| formula | space group | system | functional | remark | formation energy E_f [eV] |
|---|---|---|---|---|---|
| In2GaAl3P6 | C2 | neutral Al-on-In antisite (Al_In) (site 1 of 2), 36-atom supercell, referenced to the pure elements | DFT (PBEsol) | - | -0.76 |
| Cs2NaAsBr6 | Fm-3m | neutral Cs vacancy, 30-atom cell, from the pure elements | PBEsol+D3(BJ) | doubtful: it includes the strain energy of another functional's geometry | 6.04 |
| RbNaCuP | P21/m | neutral P vacancy (V_P), 32-atom supercell, referenced to the pure elements | r2SCAN+D3(BJ)-ATM | doubtful: it includes the strain energy of another functional's geometry | 3.74 |
| Zr3Ti3Ge2Si | P31m | neutral Ti vacancy, 27-atom cell, from the pure elements | DFT-LDA | doubtful: it includes the strain energy of another functional's geometry | 3.36 |
| TcF2Cl2 | Cmmm | neutral Tc-on-Cl antisite (Tc_Cl), 30-atom supercell, referenced to the pure elements | optB88-vdW | doubtful: it includes the strain energy of another functional's geometry | 2.98 |
| VTiTaO6 | P42nm | neutral V-on-Ti antisite, 36-atom cell, from the pure elements | DFT (PBEsol) | - | 1.99 |
| HfZr2O | Pnna | neutral Zr interstitial, 32-atom cell, from the pure elements | DFT (r2SCAN) | - | 4.34 |
| Ti6NbMoC4 | R3m | neutral Nb-on-Ti antisite (Nb_Ti) (site 2 of 2), 24-atom supercell, referenced to the pure elements | r2SCAN+SOC | doubtful: it includes the strain energy of another functional's geometry | 0.41 |
| ZrSnSe4 | - | neutral Se vacancy (V_Se) (site 2 of 3) in a sheet, 36-atom supercell, referenced to the pure elements | r2SCAN+SOC | doubtful: it includes the strain energy of another functional's geometry | 2.34 |
| ordered InAs0.375Sb0.625 | R3m | neutral In vacancy (V_In) (site 2 of 8), 48-atom supercell, referenced to the pure elements | DFT-LDA | doubtful: it includes the strain energy of another functional's geometry | 2.50 |
| NbCo2Cu | Fm-3m | neutral Co-on-Nb antisite (Co_Nb), 32-atom supercell, referenced to the pure elements | OFR2 | doubtful: it includes the strain energy of another functional's geometry | 1.60 |
| Mn2CrGeS6 | R3 | neutral S vacancy (V_S) (site 2 of 2), 30-atom supercell, referenced to the pure elements | SevenNet-0 (machine-learned potential) | - | 1.16 |
| BaAu3Bi3 | P63/m | neutral Au vacancy (V_Au), 28-atom supercell, referenced to the pure elements | r2SCAN+D3(BJ)-ATM | doubtful: it includes the strain energy of another functional's geometry | 0.68 |
| CrF5 | C2/c | neutral F vacancy (V_F) (site 3 of 3), 36-atom simulation cell, Cr-rich chemical potentials | r2SCAN-L | doubtful: it includes the strain energy of another functional's geometry | -2.04 |
| SrMg2Y | P4/mmm | neutral Y-on-Sr antisite (Y_Sr), 32-atom supercell, referenced to the pure elements | hybrid DFT (HSE06) | doubtful: it includes the strain energy of another functional's geometry | 0.06 |
| Hf3SnSSe7 | P3m1 | neutral Se vacancy (V_Se) (site 5 of 7), 36-atom supercell, referenced to the pure elements | MACE-MPA-0+D3(BJ) (machine-learned potential) | - | 3.15 |
| Ag2Cu3In | P3m1 | neutral Cu vacancy (V_Cu) (site 3 of 6), 48-atom supercell, referenced to the pure elements | DFT (PBEsol) | - | 0.76 |
| LiTi3O6 | R3 | neutral Ti-on-Li antisite (Ti_Li), 40-atom supercell, referenced to the pure elements | DFT (r2SCAN) | - | -0.02 |
| Zr2FeNi9 | P4/mmm | neutral Fe vacancy (V_Fe), 48-atom supercell, referenced to the pure elements | DFT (r2SCAN) | - | 1.93 |
| PoS | P1 | neutral O interstitial (O_i), 24-atom simulation cell, S-rich chemical potentials | hybrid DFT (HSE06) | doubtful: it includes the strain energy of another functional's geometry | -0.30 |
| HfVS4 | P-3m1 | neutral Hf-on-vanadium antisite (Hf_V), 36-atom supercell, referenced to the pure elements | rVV10 | doubtful: the cells may differ in a second way, such as a distortion that only some of them made, so their differences needn't come from the stated change | -2.28 |
| Cs2ZnSi | Cmcm | neutral Cu interstitial (Cu_i), 32-atom supercell, referenced to the pure elements | DFT-LDA | doubtful: it includes the strain energy of another functional's geometry | 1.22 |
| FrYO2 | P63/mmc | neutral native O interstitial (O_i), 32-atom supercell, referenced to the pure elements | r2SCAN+D3(BJ)-ATM | - | 2.19 |
| Ba2Au3InGa4 | P-4m2 | neutral Au vacancy (V_Au) (5-fold site), 30-atom supercell, referenced to the pure elements | r2SCAN+SOC | doubtful: it includes the strain energy of another functional's geometry | 2.02 |
| ordered Ga0.5Al0.5BP2 | Pm | neutral P vacancy (V_P) (site 2 of 4), 64-atom supercell, referenced to the pure elements | hybrid DFT (HSE06) | doubtful: it includes the strain energy of another functional's geometry | 4.22 |
| ZrOsAs | P31m | neutral C interstitial (C_i), 27-atom supercell, referenced to the pure elements | DFT (PBEsol) | - | 1.03 |
| ordered Sn0.5Ge0.5 | P21 | neutral Sn vacancy (V_Sn) (site 2 of 3), 24-atom simulation cell, Sn-rich chemical potentials | DFT (PBEsol) | - | 1.78 |
| ScGeSbTe4 | P1 | neutral Te vacancy (V_Te) (next to 2 Ge and 3 Sb), 28-atom supercell, referenced to the pure elements | DFT-LDA | doubtful: it includes the strain energy of another functional's geometry | 1.39 |
| Y2Zn3Ge | Fmmm | neutral Y vacancy (V_Y) (next to 4 Ge and 8 Zn), 36-atom supercell, referenced to the pure elements | r2SCAN+rVV10 | doubtful: it includes the strain energy of another functional's geometry | 3.50 |
| RuPt | R-3m | neutral Ru vacancy (V_Ru), 32-atom simulation cell, Pt-rich chemical potentials | DFT (PBEsol) | - | 1.59 |
| Ni3Bi2Se2 | C2/m | neutral Se-on-Bi antisite (Se_Bi) (site 1 of 2), 28-atom supercell, referenced to the pure elements | DFT (r2SCAN) | - | 0.16 |
| Mg2NbRh4In | P4/mmm | neutral Nb vacancy (V_Nb), 32-atom supercell, referenced to the pure elements | DFT (r2SCAN) | - | 3.32 |